r2SCAN+U predicts that Rb$_4$Ti$_3$F$_{13}$ (I$\bar{4}$) has a computed least direct gap of 1.79 eV.

HSE06 gives Na2LiVO4 (I-42m) a computed least direct gap of 5.65 eV.

HSE06 gives LiGeIrO4 (Imma) a computed least direct gap of 3.85 eV.

r2SCAN predicts that Ag3O12P3Sm (Fm-3c) (remark: 4f levels left out) has a computed least direct gap of 0.77 eV.

r2SCAN gives Cs$_2$GdInO$_4$ (P2$_1$) a computed least direct gap of 3.28 eV.

r2SCAN predicts that TlRaLaCuO$_5$ (P2$_1$) has a computed least direct gap of 1.01 eV.

HSE06 gives BaCaAlF$_7$ (C2/m) a computed least direct gap of 9.61 eV.

r2SCAN+U gives La$_2$Mn$_2$O$_5$ (Ima2) a computed least direct gap of 1.65 eV.

HSE06 predicts that ordered Na$_{0.5}$Li$_{0.5}$HgCl$_3$ (Pmc2$_1$) has a computed least direct gap of 3.92 eV.

HSE06 gives LiBa$_4$SbSe$_3$ (P6$_3$/mmc) a computed least direct gap of 2.12 eV.

r2SCAN predicts that KAlTiO4 (I-4) has a computed least direct gap of 5.17 eV.

r2SCAN predicts that BaPbF$_4$ (R$\bar{3}$m) has a computed least direct gap of 5.39 eV.

HSE06 predicts that Lu5Al3O12 (Ia-3d) has a computed least direct gap of 5.71 eV and a density of 7.94 g/cm³.

PBE gives K$_2$BaTiSe$_4$ (Fddd) a computed least direct gap of 1.84 eV.

r2SCAN+U predicts that Li2FeO3 (Cc) has a computed least direct gap of 0.84 eV.

r2SCAN+D4 predicts that P$_2$OSF$_4$ (Cmc2$_1$) has a computed least direct gap of 4.92 eV.